First-principles data

DFT (r2SCAN) predicts that Cu2Si2Th (P4/nmm, No. 129) has a lattice constant a of 4.127 angstrom, a c-axis length of 9.727 angstrom, a density of 8.323 g/cm3, a mean nearest-neighbor separation of 2.543 angstrom and a smallest interatomic separation of 2.381 angstrom.